Simulation summary

r2SCAN+U run on Cr3F9K in Amm2 finished: orbital-resolved DOS at EF for Cr 3d (eV⁻¹ per Cr atom) = 0.36, orbital-resolved DOS at EF for F 2p (eV⁻¹ per F atom) = 0.016
r²SCAN run on AsBa2Pd6Zn in C2/m finished: orbital-resolved DOS at EF for Ba 5d (eV⁻¹ per Ba atom) = 0.18, orbital-resolved DOS at EF for Pd 4d (eV⁻¹ per Pd atom) = 0.29, orbital-resolved DOS at EF for Zn 3d (eV⁻¹ per Zn atom) = 0.013, orbital-resolved DOS at EF for As 4s (eV⁻¹ per As atom) = 0.021, orbital-resolved DOS at EF for As 4p (eV⁻¹ per As atom) = 0.92
r2SCAN+rVV10 run on ScHfTe4 in P2/m finished: orbital-resolved DOS at EF for Sc 3d (eV⁻¹ per Sc atom) = 0.15, orbital-resolved DOS at EF for Hf 5d (eV⁻¹ per Hf atom) = 0.17, orbital-resolved DOS at EF for Te 5s (eV⁻¹ per Te atom) = 0.006, orbital-resolved DOS at EF for Te 5p (eV⁻¹ per Te atom) = 0.42
r²SCAN run on Au2PdPt4 in Cmmm finished: orbital-resolved DOS at EF for Pd 4d (eV⁻¹ per Pd atom) = 1.45, orbital-resolved DOS at EF for Pt 5d (eV⁻¹ per Pt atom) = 1.44, orbital-resolved DOS at EF for Au 5d (eV⁻¹ per Au atom) = 0.13
r²SCAN run on ZrTi3Sb2 in Pmc21 finished: orbital-resolved DOS at EF for Zr 4d (eV⁻¹ per Zr atom) = 0.60, orbital-resolved DOS at EF for Ti 3d (eV⁻¹ per Ti atom) = 0.64, orbital-resolved DOS at EF for Sb 5s (eV⁻¹ per Sb atom) = 0.015, orbital-resolved DOS at EF for Sb 5p (eV⁻¹ per Sb atom) = 0.091
r²SCAN run on FeNi3Pd4 in C2/m finished: orbital-resolved DOS at EF for Fe 3d (eV⁻¹ per Fe atom) = 0.52, orbital-resolved DOS at EF for Ni 3d (eV⁻¹ per Ni atom) = 1.30, orbital-resolved DOS at EF for Pd 4d (eV⁻¹ per Pd atom) = 0.50
r2SCAN+rVV10 run on BiGe4Te5 in Immm finished: orbital-resolved DOS at EF for Bi 6s (eV⁻¹ per Bi atom) = 0.005, orbital-resolved DOS at EF for Bi 6p (eV⁻¹ per Bi atom) = 1.21, orbital-resolved DOS at EF for Ge 4s (eV⁻¹ per Ge atom) = 0.013, orbital-resolved DOS at EF for Ge 4p (eV⁻¹ per Ge atom) = 0.43, orbital-resolved DOS at EF for Te 5s (eV⁻¹ per Te atom) = 0.040, orbital-resolved DOS at EF for Te 5p (eV⁻¹ per Te atom) = 0.075
r²SCAN run on PaAgSbN in P4/nmm finished: orbital-resolved DOS at EF for Pa 6d (eV⁻¹ per Pa atom) = 0.043, orbital-resolved DOS at EF for Pa 5f (eV⁻¹ per Pa atom) = 0.28, orbital-resolved DOS at EF for Ag 4d (eV⁻¹ per Ag atom) = 0.004, orbital-resolved DOS at EF for Sb 5s (eV⁻¹ per Sb atom) = 0.002, orbital-resolved DOS at EF for Sb 5p (eV⁻¹ per Sb atom) = 0.015, orbital-resolved DOS at EF for N 2p (eV⁻¹ per N atom) = 0.002